BaMg9Zn3 in C2/m
functional: DFT (r2SCAN)
nearest neighbours (Mg–Zn): 2.81 Å
nearest neighbours (Zn–Zn): 2.81 Å
nearest neighbours (Mg–Mg): 2.98 Å
nearest neighbours (Ba–Mg): 3.60 Å

Fr4FeSbCl12 in P4/mmm
functional: r2SCAN+U+rVV10
mean Bader charge (Fr): 0.88 e
mean Bader charge (Fe): 1.69 e
mean Bader charge (Sb): 2.34 e
mean Bader charge (Cl): -0.63 e

SrRuO3 in C2221
functional: DFT (r2SCAN)
mean Bader basin volume (Sr): 16.1 Å³
mean Bader basin volume (Ru): 10.4 Å³
mean Bader basin volume (O): 12.3 Å³

MgCo2Ge2 in I4/mmm
functional: DFT (r2SCAN)
wavelength (dip in reflectance): 540 nm
reflectance (dip in reflectance): 36 %